Crystal	System	Method	Remark	Result
O interstitial in amorphous In-Ga-O (In:Ga = 2:1)	site forming a peroxide in charge state 0, one O bonded to Ga (1.86 Å) and In (2.17 Å), the other to two In (2.22 and 2.52 Å), Fermi level at the CBM, relative to ½O₂	DD-PBE0	a learned potential made the glass; not checked against measurements, and a related check on crystals missed; one site in one model; includes a lasting rearrangement of the glass	energy of formation for charge state -2 -1.70 eV
adsorbed CH₂C(CH)N on Si-terminated CoSi₂(111)	-	rev-vdW-DF2	this method missed its lab check	formation energy referenced to gas-phase CH₄, NH₃ and H₂ 3.46 eV
an O vacancy near the interface of HfO2 on Si(001)	6.6 Å into the amorphous HfO2 from interface 2, the lower (001) face of Si against HfO2, at a site bonded to 3 Hf, Fermi level at the VBM of Si, against O2 molecules	HISS	one site in one model; a lower structure may be missing; not checked against measurements	formation energy for a defect charge of +2 3.70 eV
cyclo-C(O)CCHCHCHCCH₂CH₂ adsorption structure on Rh(211)	-	RPBE//rev-vdW-DF2	the same calculation in rev-vdW-DF2 missed its lab check	formation energy referenced to gas-phase H₂O, CH₄ and H₂ 10.60 eV
CH₂OH on the Si-terminated IrSi(011) surface (axes b < a < c)	-	rev-vdW-DF2	this method missed its lab check	formation energy referenced to gas-phase CH₄, H₂O and H₂ 0.80 eV
SiN adsorbed on Si-terminated NiSi2(111)	-	rev-vdW-DF2	this method missed its lab check	formation energy referenced to gas-phase NH₃, SiH₄ and H₂ 0.53 eV
Al(C2H5)Cl adsorbed on Al/Sc-terminated Al3Sc(111)	-	rev-vdW-DF2	this method missed its lab check	formation energy w.r.t. Al(s) + CH₄(g) + HCl(g) + H₂(g) -1.00 eV
CH₃NC/Ir(111) adsorption system	-	rev-vdW-DF2	this method missed its lab check	formation energy referenced to gas-phase CH₄, NH₃ and H₂ 2.07 eV
interstitial hydrogen near the interfaces of SiO₂ with the two polar faces of GaN	2.4 Å into the amorphous SiO2 from interface 2, the N face, (000-1), of GaN against SiO2, bonded to 1 O at charge +1, bonded to 1 Ga at charge -1, Fermi level at the VBM of GaN, against H2 molecules	DFT-r2SCAN	one site in one model; not checked against measurements	formation energy for a defect charge of +1 -2.06 eV
Hf(N(CH3)2)3N adsorbed on Hf/N-terminated HfN(100)	-	r2SCAN+rVV10//rev-vdW-DF2	the same calculation in rev-vdW-DF2 missed its lab check; the program warned about an electronic state	formation energy w.r.t. Hf(s) + CH₄(g) + NH₃(g) + H₂(g) 0.24 eV
CHCHCHC/Ru(101̄1) adsorption system	-	optB88-vdW//rev-vdW-DF2	the same calculation in rev-vdW-DF2 missed its lab check	ΔE_form (ref. CH₄(g) and H₂(g)) 2.81 eV
Cl on O's site in amorphous In-Ga-Zn oxide (In:Ga:Zn = 5:1:6)	at an O site originally bonded to Zn at 1.91 Å, Zn at 1.93 Å, Zn at 1.94 Å, Zn at 1.98 Å, Fermi level at the conduction band minimum, against ½Cl2 and ½O2	DD-PBE0	a learned potential made the glass; not checked against measurements; one site in one model	energy of formation for charge state +1 2.10 eV; energy of formation for charge state -1 2.59 eV
amorphous InGaZnO₄ containing one interstitial O₂ molecule	for EF at the CB minimum and a reservoir of O₂ gas, at the edge of a void where it settles at charge 0 as triplet O₂ with a 2.62 Å O–In bond, the remaining O having zero metal coordination	DFT-r2SCAN	a learned potential made the glass; not checked against measurements, and a related check on crystals missed; without dispersion; one site in one model	energy of formation for charge state 0 0.39 eV; energy of formation for charge state -1 -0.07 eV
one F atom replacing one O atom in amorphous Ga-Zn oxide (Ga:Zn atomic ratio 1:5)	Fermi level at the conduction band edge, reference states ½F₂ and ½O₂, oxygen site with original nearest neighbors Ga (1.81 Å) and Zn (1.86, 1.92 Å)	DFT-HSE06	a learned potential made the glass; not checked against measurements; one site in one model; the ion has left its site, so it's more like an interstitial near a neutral vacancy	energy of formation for charge state -1 -0.12 eV
CH₃N(CH₂)CH₂/Cu(111) adsorption system	-	optB88-vdW//rev-vdW-DF2	the same calculation in rev-vdW-DF2 missed its lab check	formation energy referenced to gas-phase CH₄, NH₃ and H₂ 3.45 eV
O vacancy near the interface of m-HfO₂(001) on a-SiO₂	0.2 Å into the monoclinic HfO2 from interface 1, at a site bonded to 2 Hf + 1 Si, Fermi level at the VBM of monoclinic HfO2, against O2 molecules	DFT-HSE06	one site in one model; the defect moves or rebonds away from this site; not checked against measurements	formation energy for a defect charge of +2 -3.54 eV
adsorbed CNH on Si-terminated Mo₅Si₃(110)	-	rev-vdW-DF2	this method missed its lab check	formation energy referenced to gas-phase CH₄, NH₃ and H₂ 1.79 eV
atomic O on Co(0001)	-	optB88-vdW//rev-vdW-DF2	the same calculation in rev-vdW-DF2 missed its lab check	ΔE_form (ref. H₂O(g) and H₂(g)) -0.41 eV
F on O's site in amorphous In-Ga-Zn oxide (In:Ga:Zn = 1:1:2)	at an O site originally bonded to Zn at 1.92 Å, Zn at 1.95 Å, In at 2.11 Å, Fermi level at the conduction band minimum, against ½F2 and ½O2	DFT-HSE06	a learned potential made the glass; not checked against measurements; one site in one model; includes a lasting rearrangement of the glass	energy of formation for charge state -1 -0.37 eV
CHCHCO/Ni(111) adsorption system	-	rev-vdW-DF2	this method missed its lab check	formation energy referenced to gas-phase CH₄, H₂O and H₂ 3.63 eV
V_O near the SiO₂/Si(111) interface	1.0 Å deep in amorphous SiO₂ measured from interface 2, site bonded to 2 Si atoms, Fermi level at the VBM of Si, O₂ molecules as reservoir	HISS	one site in one model; not checked against measurements	formation energy for a defect charge of +1 7.14 eV; formation energy for a defect charge of 0 5.21 eV
Ti(N(CH3)2)2 adsorbed on Al-terminated Al3Ti(110)	-	RPBE//rev-vdW-DF2	the same calculation in rev-vdW-DF2 missed its lab check	formation energy w.r.t. Ti(s) + CH₄(g) + NH₃(g) + H₂(g) 3.24 eV
O_i point defect near the interface of a-Al₂O₃ on a-InGaZn₄O₇	7.0 Å into the amorphous InGaZn4O7 from interface 2, bonded to 1 In + 3 Zn at charge +2, bonded to 1 Ga + 2 In + 1 Zn at charge -2, Fermi level at the VBM of amorphous InGaZn4O7, against O2 molecules	HISS	one site in one model; the defect moves or rebonds away from this site; not converged with the cell's size; not checked against measurements	formation energy for a defect charge of -2 4.59 eV
Ta((CH3)3CNH)(NH) adsorbed on N-terminated ε-TaN(10-11)	-	optB88-vdW//rev-vdW-DF2	the same calculation in rev-vdW-DF2 missed its lab check	formation energy w.r.t. Ta(s) + CH₄(g) + NH₃(g) + H₂(g) -0.35 eV